Computed values

Within PBE+D3(BJ), S-site Sb (SbS) (next to 3 W) in hexagonal tungsten tantalum sulfide (WTaS4) in P-6m2, hexagonal (on 1 of 16 sublattice sites) is found to have a lattice constant a of 3.241 Å, a lattice constant c of 12.07 Å, a mean distance from the doped site to its 3 nearest neighbours of 2.778 Å and a change in volume per atom of 1.202 %.